DFT results

NiAuAg2 (No. 160) by HSE06 (remark: doubtful) => net magnetic moment μ 0.2 μB/atom
Zn2InN (R-3m) by r2SCAN => formation energy 0.1 eV per atom